Computed values

With r²SCAN, we obtain for a V_O–Cl complex near the interface of SiO2 with Si(001), model 2 (0.8 Å on the silicon side of interface no. 1) (remark: one site in one model; a metastable level in HSE06; the passivant doesn't stay bonded at the defect; its rebonding leaves an atom further out short of a bond; its depth differs with its charge; the same calculation in HSE06 missed its lab check) a transition level above valence band of Si (+1/0) of 0.58 eV and a transition level above valence band of Si (0/-1) of 0.27 eV.